SevenNet-l3i5 (machine-learned potential) gives monoclinic YLaNa$_2$O$_4$ in C2/m (-2% uniaxial strain along [100]) an average volume per atom of 15 A^3/atom.

DFT-PBE predicts that hexagonal NbTaC$_2$ in P$\bar{6}$m2 (at 3 GPa) has an average volume per atom of 11 A^3/atom.